Calculated properties

With r2SCAN+SOC, we obtain for Ti3TaCo2 (P4/mmm) an orbital moments (spins along c, Ta) of -0.002 μB, an orbital moments (spins along c, Co) of 0.043 μB, an orbital moments (spins along [110], Ta) of 0.006 μB and an orbital moments (spins along [110], Co) of 0.043 μB.
With r2SCAN+rVV10, we obtain for Y8SiTe4Se3 (R-3m, rhombohedral) a mean Bader charge (Y) of 1.67 e, a mean Bader charge (Si) of -2.39 e, a mean Bader charge (Te) of -1.46 e and a mean Bader charge (Se) of -1.70 e.